GGA-PBEsol predicts that Na5F3Cl2 (R-3m) (at 3 GPa) has a calculated minimum direct band gap of 4.080 eV.
B3LYP gives LuH3O3 (P63) a calculated minimum direct band gap of 6.117 eV.